{"compound": "Rb2PdF3Cl", "space_group": "Amm2", "system": "(1 1 0)-oriented surface, film thickness 8.9 Å", "method": "HSE06 hybrid DFT", "calculated energy band gap [eV]": 3.58}
{"compound": "baryte (barium sulfate)", "method": "vdW-DF3-opt2", "calculated energy band gap [eV]": 6.11}
{"compound": "NaAg2Cl3", "space_group": "I4/mmm", "system": "(0 0 1)-oriented surface, film thickness 16.4 Å", "method": "r2SCAN meta-GGA", "calculated energy band gap [eV]": 1.91}
{"compound": "GaAlNAs", "space_group": "Pmn21", "system": "(1 0 0)-oriented surface, film thickness 6.9 Å", "method": "HSE06 hybrid DFT", "calculated energy band gap [eV]": 2.11}